First-principles data

With ωB97X-D3(BJ), we obtain for the transition state of the gas-phase reaction Al(CH3)3 + Si(OH)2(OSiH3)2 → Al(OSi(OH)(OSiH3)2)(CH3)2 + CH4 (singlet path; second reactant: a molecular model of a geminal silanol; surface modeled: silica) an imaginary frequency magnitude of 1098 cm^-1, an additional inter-reactant Al–H bond distance of 1.82 angstrom, a MBO(Al–H) for the additional bond between reactants 1 and 2 of 0.15 and a Hirshfeld charge of the first reactant fragment of -0.02 e.
Calculations on the transition state of the gas-phase addition Mo((CH3)3CN)2(N(CH3)2)2 + NH3 → Mo((CH3)3CNH)((CH3)3CN)(N(CH3)2)2(NH2) (singlet path) with ωB97X-D3(BJ) yield an imaginary frequency magnitude of 1410 cm^-1, an additional inter-reactant Mo–H bond distance of 2.18 angstrom, a MBO(Mo–H) for the additional bond between reactants 1 and 2 of 0.14 and a Hirshfeld charge of the first reactant fragment of 0.14 e.
With ωB97X-D3(BJ), we obtain for the transition state of the gas-phase reaction CoCp(CO) + Si(NH2)(OSiH3)3 → CoH(NHSi(OSiH3)3)Cp(CO) (singlet path; second reactant: a molecular model of an amino group on oxide; surface modeled: silicon oxynitride) an imaginary frequency magnitude of 1062 cm^-1 and a Hirshfeld charge of the first reactant fragment of 0.17 e.
With ωB97X-D3(BJ), we obtain for the saddle point for the gas-phase MoO₂Br₂ + NH₃ → Mo(NH₂O)(OH)Br₂ addition (triplet path, step 1 of 2) an imaginary frequency magnitude of 1045 cm^-1, an additional inter-reactant Mo–N bond distance of 3.07 angstrom, a MBO(Mo–N) for the additional bond between reactants 1 and 2 of 0.12, an additional inter-reactant O–N bond distance of 1.66 angstrom, a MBO(O–N) for the additional bond between reactants 1 and 2 of 0.64 and a Hirshfeld charge of the first reactant fragment of -0.50 e.
Calculations on the transition structure for gas-phase silyl-group transfer between InCl₃ and SiH₂Cl₂ to form In(SiHCl₂)Cl₂ and HCl (singlet path) with ωB97X-D3(BJ) yield an imaginary frequency magnitude of 1214 cm^-1, an additional inter-reactant In–H bond distance of 1.99 angstrom, a MBO(In–H) for the additional bond between reactants 1 and 2 of 0.14 and a Hirshfeld charge of the first reactant fragment of -0.05 e.
Calculations on the transition state of the gas-phase reaction Ru(tmm)(CO)2 + Si(OOH)(OSiH3)3 → RuH(OOSi(OSiH3)3)(tmm)(CO)2 (singlet path; second reactant: a molecular model of a hydroperoxide; surface modeled: silica; tmm: trimethylenemethane) with ωB97X-D3(BJ) yield an imaginary frequency magnitude of 953 cm^-1, an additional inter-reactant C–H bond distance of 1.88 angstrom, a MBO(C–H) for the additional bond between reactants 1 and 2 of 0.14 and a Hirshfeld charge of the first reactant fragment of 0.26 e.
Calculations on the activated complex through which Ga(CH₃)₃ and SiH₂Cl₂ exchange ligands in the gas phase to form Ga(CH₃)₂Cl and SiH₂ClCH₃ (singlet path) with ωB97X-D3(BJ) yield an imaginary frequency magnitude of 161 cm^-1, an additional inter-reactant Ga–Si bond distance of 2.84 angstrom, a MBO(Ga–Si) for the additional bond between reactants 1 and 2 of 0.12 and a Hirshfeld charge of the first reactant fragment of 0.17 e.
Calculations on the transition state of the gas-phase ligand exchange Si(CH3)3(N(CH3)2) + AlH3 → SiH(CH3)2(N(CH3)2) + AlH2(CH3) (singlet path) with ωB97X-D3(BJ) yield an imaginary frequency magnitude of 181 cm^-1, an additional inter-reactant N–Al bond distance of 1.97 angstrom, a MBO(N–Al) for the additional bond between reactants 1 and 2 of 0.60, an additional inter-reactant Si–Al bond distance of 2.50 angstrom, a MBO(Si–Al) for the additional bond between reactants 1 and 2 of 0.27 and a Hirshfeld charge of the first reactant fragment of 0.14 e.
Calculations on the transition state of the gas-phase oxidative addition Rh(MeCp) + NH3 → RhH(MeCp)(NH2) (singlet path) with ωB97X-D3(BJ) yield an imaginary frequency magnitude of 1164 cm^-1 and a Hirshfeld charge of the first reactant fragment of 0.09 e.
With ωB97X-D3(BJ), we obtain for the transition state of the gas-phase reaction HfCp2Cl2 + SiH(NH2)3 → HfHCpCl2 + Si(NH2)3(cyclo[CHCHCHCHCH]) (singlet path; second reactant: a molecular model of a hydride on nitride; surface modeled: silicon nitride) an imaginary frequency magnitude of 157 cm^-1, an additional inter-reactant Hf–Si bond distance of 3.61 angstrom, a MBO(Hf–Si) for the additional bond between reactants 1 and 2 of 0.15 and a Hirshfeld charge of the first reactant fragment of 0.09 e.
Calculations on the transition state of the gas-phase protolysis TiCl4 + H2O2 → Ti(OOH)Cl3 + HCl (singlet path) with ωB97X-D3(BJ) yield an imaginary frequency magnitude of 742 cm^-1 and a Hirshfeld charge of the first reactant fragment of -0.13 e.
With ωB97X-D3(BJ), we obtain for the transition state of the gas-phase reaction Si(CH3)3(NHSi(CH3)3) + cyclo[NHSiH2NHSiH2] → Si(CH3)3(cyclo[NSiH2NHSiH2]) + Si(CH3)3(NH2) (singlet path; second reactant: a molecular model of a silazane ring of two Si; surface modeled: silicon nitride) an imaginary frequency magnitude of 233 cm^-1 and a Hirshfeld charge of the first reactant fragment of 0.33 e.
With ωB97X-D3(BJ), we obtain for the activated complex through which TiBr₄ and Zn(C₂H₅)₂ exchange ligands in the gas phase to form Ti(C₂H₅)Br₃ and Zn(C₂H₅)Br (singlet path) an imaginary frequency magnitude of 59 cm^-1, an additional inter-reactant Ti–Zn bond distance of 2.78 angstrom, a MBO(Ti–Zn) for the additional bond between reactants 1 and 2 of 0.14, an additional inter-reactant Br–Zn bond distance of 2.59 angstrom, a MBO(Br–Zn) for the additional bond between reactants 1 and 2 of 0.36 and a Hirshfeld charge of the first reactant fragment of -0.16 e.
Calculations on the transition state of the gas-phase abstraction Mo(PhEt)2 + H → Mo(cyclo[C(CHCH3)CHCHCHCHCH])(PhEt) + H2 (doublet path; PhEt: ethylbenzene) with ωB97X-D3(BJ) yield an imaginary frequency magnitude of 1314 cm^-1, a Hirshfeld charge of the first reactant fragment of 0.04 e and a net spin population (α − β) on the first reactant moiety of 0.59.
Calculations on the transition structure for gas-phase silyl-group transfer between SiF₄ and SiH₄ to form SiH₃SiF₃ and HF (singlet path) with ωB97X-D3(BJ) yield an imaginary frequency magnitude of 1095 cm^-1, an additional inter-reactant Si–H bond distance of 1.75 angstrom, a MBO(Si–H) for the additional bond between reactants 1 and 2 of 0.22 and a Hirshfeld charge of the first reactant fragment of -0.20 e.
Calculations on the transition state of the gas-phase reaction Ru(EtCp)(dmpd) + Si(NH2)4 → Ru(NHSi(NH2)3)(dmpd) + EtCpH (singlet path; second reactant: a molecular model of an amino group; surface modeled: silicon nitride; EtCpH: 1-ethylcyclopentadiene, dmpd: 2,4-dimethylpentadienyl) with ωB97X-D3(BJ) (remark: another of the model's groups binds in the highest saddle, which may lie too low) yield an imaginary frequency magnitude of 1249 cm^-1, an additional inter-reactant Ru–N bond distance of 2.16 angstrom, a MBO(Ru–N) for the additional bond between reactants 1 and 2 of 0.45 and a Hirshfeld charge of the first reactant fragment of -0.04 e.
With ωB97X-D3(BJ), we obtain for the transition state of the gas-phase protolysis NbBr5 + N2H4 → Nb(NH2NH)Br4 + HBr (singlet path, step 1 of 2) an imaginary frequency magnitude of 51 cm^-1, an additional inter-reactant Br–H bond distance of 2.17 angstrom, a MBO(Br–H) for the additional bond between reactants 1 and 2 of 0.22 and a Hirshfeld charge of the first reactant fragment of -0.34 e.
Calculations on the transition structure for gas-phase silyl-group transfer between SiHCl₃ and Si₂H₆ to form SiH₃SiCl₃ and SiH₄ (singlet path) with ωB97X-D3(BJ) yield an imaginary frequency magnitude of 265 cm^-1, a bond length d_Si–Si of the additional intermolecular bond between the reactants of 2.50 angstrom, a Si–Si Mayer bond order (additional bond between the reactants) of 0.49 and a Hirshfeld charge of the first reactant fragment of -0.13 e.
Calculations on the transition state of the gas-phase reaction HfCpCl3 + cyclo[NHSiH2NHSiH2] → Hf(cyclo[NSiH2NHSiH2])CpCl2 + HCl (singlet path; second reactant: a molecular model of a silazane ring of two Si; surface modeled: silicon nitride) with ωB97X-D3(BJ) yield an imaginary frequency magnitude of 649 cm^-1 and a Hirshfeld charge of the first reactant fragment of -0.03 e.
With ωB97X-V, we obtain for the activated complex through which WCl₆ and BH₃ exchange ligands in the gas phase to form WHCl₅ and BH₂Cl (singlet path, step 1 of 2) an imaginary frequency magnitude of 184 cm^-1 and a Hirshfeld charge of the first reactant fragment of 0.30 e.
Calculations on TS(RhCl(PF₃) + SiH₂Cl₂ → Rh(SiH₂Cl)Cl₂(PF₃), gas-phase oxidative addition) (triplet path) with ωB97X-D3(BJ) yield an imaginary frequency magnitude of 95 cm^-1, a Hirshfeld charge of the first reactant fragment of 0.11 e and a net spin population (α − β) on the first reactant moiety of 1.89.
With ωB97X-D3(BJ), we obtain for the transition state of the gas-phase reaction CoCp(CO) + SiH3OH → CoH(OSiH3)Cp(CO) (singlet path; second reactant: a molecular model of a lone silanol, in its smallest model; surface modeled: silica) an imaginary frequency magnitude of 1205 cm^-1 and a Hirshfeld charge of the first reactant fragment of 0.19 e.
Calculations on the transition state for conversion of TaI₅ and N₂H₄ into Ta(NH₂NH)I₄ and HI by homogeneous vapor-phase protonolysis (singlet path, step 2 of 2) with ωB97X-D3(BJ) yield an imaginary frequency magnitude of 228 cm^-1 and a Hirshfeld charge of the first reactant fragment of -0.21 e.
Calculations on the transition state of the gas-phase abstraction GeCl2 + H → GeCl + HCl (doublet path) with ωB97X-D3(BJ) yield an imaginary frequency magnitude of 640 cm^-1, an additional inter-reactant Ge–H bond distance of 1.81 angstrom, a MBO(Ge–H) for the additional bond between reactants 1 and 2 of 0.49, a Hirshfeld charge of the first reactant fragment of -0.05 e and a net spin population (α − β) on the first reactant moiety of 0.83.